Simulation summary

compound  case  method  remark  result
clean TiN(100)  reaction CCTBA → Co2(CO)6* + C6H10* (CCTBA = dicobalt hexacarbonyl tert-butylacetylene) at a full inhibitor layer of butanethiol (bound by BuSH → C4H9S* + ½ H2; 5.6 per nm²), less one molecule per cell,, 1.78 nm² cell  optB88-vdW//r2SCAN+rVV10  not checked against measurements; a surface atom is drawn up, over an unknown barrier; from a constrained structure, not a true saddle; the inhibitors move aside, over an unknown barrier; the reference layer relaxed to a lower form  TS energy relative to separated reactants 5.90 eV
bare amorphous HfO2 surface  reaction Mo(PhEt)2 → Mo(PhEt)* + PhEt (Mo(PhEt)2 = bis(ethylbenzene)molybdenum), 1.19 nm² cell  rev-vdW-DF2//r2SCAN+rVV10  r2SCAN+rVV10 missed its lab check on barriers; a higher saddle may lie on the way; a lower path may exist; an unconfirmed saddle; one patch of a glass that a learned potential made  TS energy relative to separated reactants 0.37 eV
amorphous SiO2 with 4.1 OH per nm²  reaction O-H* + CoCp(CO)2 → O-Co(CO)2* + CpH (CoCp(CO)2 = dicarbonyl(cyclopentadienyl)cobalt) at a full inhibitor layer of bis(dimethylamino)dimethylsilane (bound by SiMe2(NMe2)2 + H* → SiC4H12N* + C2H7N; 2.1 per nm²), 1.45 nm² cell  r2SCAN+rVV10  not checked against measurements; one patch of a glass that a learned potential made; the slab has a lower form  TS energy relative to separated reactants 1.62 eV; surface reaction barrier starting from the adsorbed state 2.28 eV; ΔE_TS, inhibited minus uninhibited surface, each at its best site 0.51 eV; ΔE, separated reactants → adsorbed products 0.76 eV; ΔE_rxn (separated reactants → separated products) 1.93 eV
clean Ru(10-10)  reaction RuO4 → RuO3* + O*, 0.92 nm² cell  RPBE//r2SCAN+rVV10  r2SCAN+rVV10 missed its lab check on barriers; a higher saddle may lie on the way; its electronic state is in doubt; other bonds change too; r2SCAN+rVV10's magnetism here may be an artefact  TS energy relative to separated reactants -4.69 eV
clean Cu(111)  reaction SiH(NMe2)3 → Si(NMe2)3* + H* (SiH(NMe2)3 = tris(dimethylamino)silane) at a full inhibitor layer of butanethiol (bound by BuSH → C4H9S* + ½ H2; 6.1 per nm²), less one molecule per cell,, 1.48 nm² cell  rev-vdW-DF2//r2SCAN+rVV10  not checked against measurements; a surface atom is drawn up, over an unknown barrier; from a constrained structure, not a true saddle  TS energy relative to separated reactants 2.95 eV; surface reaction barrier starting from the adsorbed state 3.38 eV; ΔE_TS, inhibited minus uninhibited surface, each at its best site 3.50 eV
clean W(110)  reaction [C11H26NSi]* + Hf(NMe2)4 → NMe2* + [C11H26NSi]Hf(NMe2)3* (Hf(NMe2)4 = tetrakis(dimethylamido)hafnium) at a full inhibitor layer of (dimethylamino)dimethyl(octyl)silane (bound by SiMe2(nOct)(NMe2) → SiC11H26N* + CH3*; 1.3 per nm²), 1.48 nm² cell  optB88-vdW//r2SCAN+rVV10  not checked against measurements; from a constrained structure, not a true saddle  TS energy relative to separated reactants 1.79 eV